Simulation summary

Q: What does a learned potential, on slabs that it relaxed and DFT didn't give for spinel CoV2O4?
A: The mean surface energy of the equilibrium shape, from slabs that a learned potential relaxed and DFT didn't is 1.77 J/m², the share of the equilibrium shape on its main form of face, from slabs that a learned potential relaxed and DFT didn't is 54 %, the flatness of the equilibrium shape, from slabs that a learned potential relaxed and DFT didn't is 1, the elongation of the equilibrium shape, from slabs that a learned potential relaxed and DFT didn't is 1 and the sphericity of the equilibrium shape, from slabs that a learned potential relaxed and DFT didn't is 0.96.

Q: What does r²SCAN give for MgHf3N in Cmcm?
A: The formation energy is -0.74 eV/atom.

Task: estimate the PBEsol result for Pd5RhTe4 in C2.
Answer: density 9.27 g/cm³, energy above competing phases 32 meV/atom and states at Fermi level 0.38 per eV per atom

Q: What does r²SCAN give for V5O9 in C2/c, no. 15?
A: The shear modulus is 59 GPa and the Young's modulus is 153 GPa.